A P-on-Si substitution paired with a vanadium-on-Si substitution in 4H-SiC (#186) (most stable configuration of each charge state) was studied in r²SCAN (remark: the pair may not be bound; not checked against measurements), where its charge-state transition level (2+/+) referenced to the VBM equals 0.46 eV, its pressure coefficient of ε(+2/+1) − EV equals 8 meV/GPa and its pressure derivative of the (+2/+1) level depth below the conduction-band minimum equals -6 meV/GPa.